Simulation summary

PBEsol on HSE06 geometries run on MgO, Tc_{Mg} defect, charge +3, spin 1, about D4h symmetry, nucleus: Tc with 6 O at 1.93 to 2.01 Å, part of the defect and with the most spin (remark: transition-metal guests' couplings missed their lab check; the orbital term is left out, and may be large) finished: isotropic ⁹⁹Tc hyperfine coupling a = -231 MHz, axial ⁹⁹Tc hyperfine coupling b (A∥ = a + 2b) = 63.1 MHz